Compound, Space group, System, Theory, Remark, Result, observed
orthorhombic PtHfO4, "Cmmm, No. 65", Cmmm symmetry prior to relaxation, r²SCAN+D3(BJ), -, formation energy from the elements -2.25 eV atom⁻¹, -
trigonal Se, -, -, rev-vdW-DF2, doubtful: it relaxed to a cell whose proportions differ from the given one's by over 8%, directionally averaged hole effective mass (harmonic mean) 0.248 mₑ, "hole mass 1.4 m_e (trigonal, density-of-states)"
monoclinic C2N4O4Te3, "C2/c, No. 15", -1.2% uniaxial deformation along [010], r²SCAN+D3(BJ), -, average volume per atom 17.4 Å3/atom, -
cubic BaRbP, "F-43m, No. 216", -, DFT (PBEsol), -, average volume per atom 37.9 Å3/atom, -
Cu4Ag2Al9, P-1, -, WC, -, density of states within about 0.4 eV of the Fermi energy 0.314 states/eV per atom, -
orthorhombic Pt7PdW2Mo2, "Pmm2, No. 25", "(001) biaxial strain, ε = -1.5%", DFT (PBEsol), -, density of states within about 0.4 eV of the Fermi energy 0.538 states/eV per atom; total energy per atom referenced to zero strain 13.59 meV per atom; average of the two in-plane principal stresses (tension taken as positive) -9.908 GPa, -
tetragonal InCo2MnN, "P4/mmm, No. 123", -, DFT (PBEsol), -, formation energy from the elements -0.15 eV atom⁻¹, -
LaPt3, Pm-3m, -, r2SCAN meta-GGA, -, density of states within about 0.2 eV of the Fermi energy 0.553 states/eV per atom; Fermi-surface average of vF 4.708 10⁵ m/s; G_VRH 52.34 GPa; E_Hill 141.3 GPa; elastic stiffness coefficient c11 213.8 GPa; elastic stiffness coefficient c12 129.3 GPa, -
Co2Ir3Al4, Pmmm, spins up-up-down, AM05, -, magnetic moment 0.13 μB/atom, -
hexagonal InS, "P63/mmc, No. 194", pressure: 2 GPa, rev-vdW-DF2, -, average electron effective mass 0.12 mₑ, "InS (orthorhombic, Pnnm) at ambient pressure: electron mass 0.4 m_e"
trigonal VNbTaN3, "P3m1, No. 156", "(0001) biaxial strain, ε = +1%", r²SCAN-L, -, density of states within about 0.2 eV of the Fermi energy 0.098 states/eV per atom, -
Nb2Sn2S7Se, P3m1, -, TM, doubtful: it includes the strain energy of another functional's geometry, formation energy from the elements -0.78 eV atom⁻¹, -
trigonal Sn3V2S3Se7, "P3m1, No. 156", -, rev-vdW-DF2, -, formation energy from the elements -0.47 eV atom⁻¹, -
tetragonal Pd2Ni2Fe7Re3, "P4mm, No. 99", -, SevenNet-0 (machine-learned potential), doubtful: it relaxed to a cell whose proportions differ from the given one's by over 8%, formation energy from the elements -0.05 eV atom⁻¹, -
orthorhombic AlGa2As2P, "Imm2, No. 44", -, DFT (PBEsol), -, incompressibility 75 GPa, -
orthorhombic Al2MgSe4, "Ama2, No. 40", -, HSE06 hybrid DFT, -, theoretical density 3.659 g/cm^3; ⟨dNN⟩ 2.397 Å; lattice constant a 8.039 Å; lattice constant b 8.099 Å; c lattice constant 10.99 Å, -
orthorhombic Co5Fe3, "Pmmm, No. 47", -, MACE-MPA-0 (machine-learned potential), without LO-TO splitting, top zone-centre optical mode 267 cm-1, -
hexagonal AuLuSi, "P-6m2, No. 187", +0.75% uniaxial deformation along [0001], r2SCAN meta-GGA, -, calculated band gap 0.00 eV, -
rhombohedral ZnCaPH, "R-3m, No. 166", -, r2SCAN meta-GGA, -, average volume per atom 16.6 Å3/atom, -
triclinic C18H14O2S2, "P-1, No. 2", -, r²SCAN+D3(BJ)-ATM, -, calculated band gap 0.93 eV, -
monoclinic C6Br6, "P21/c, No. 14", -, rVV10, -, calculated band gap 1.97 eV, -
tetragonal Al3Ni4W, "I4/mmm, No. 139", +1% uniaxial deformation along [001], r2SCAN meta-GGA, -, lattice constant a 4.167 Å; c lattice constant 11.37 Å; theoretical density 8.403 g/cm^3; ⟨dNN⟩ 2.510 Å; shortest Al–neighbor distance in the first coordination shell 2.499 Å; longest Al–neighbour distance in the first coordination sphere 2.946 Å, -
tetragonal PbPt5Ge, "P4/mmm, No. 123", -, HSE06 hybrid DFT, -, incompressibility 199 GPa, -
trigonal Sn4CuAuCo2, "P-3m1, No. 164", -, SG4, -, average volume per atom 18.1 Å3/atom, -